Calculated properties

## Mo thermal ALD on Mo(110) with MoF5 as the precursor and H2O as the co-reactant, doses: 10 Pa for 2 s then 100 Pa for 10 s, with 5 s purges
a mean-field microkinetic model on optB88-vdW//rev-vdW-DF2 (worse than guessing on published processes) results
remark: this model missed its lab check; saturation is unsure, as dense layers rebuild the surface; no growth of Mo; that may be false, as this functional puts deposition too far uphill
net number of Mo atoms deposited per unit area per cycle at 100 °C: 0.017 atoms/nm²